Computed values

- Gd₂MoO₆ (Ccce): r2SCAN formation enthalpy -3.1 eV/atom
- KNi₂TeO₆ (P2₁): PBE formation enthalpy -1.1 eV/atom
- LiTa₃B₆ (P1̄): PBE formation enthalpy -0.6 eV/atom
- RbAu2IBr6 (P1): r2SCAN+rVV10 formation enthalpy -0.5 eV/atom